Simulation summary

Task: estimate the PBEsol result for KSbO2 (space group R-3m).
Answer: bulk modulus 79 GPa

Q: What does r2SCAN give for Sr2SnTiO6 (space group Pmm2)?
A: The calculated band gap is 2.6 eV.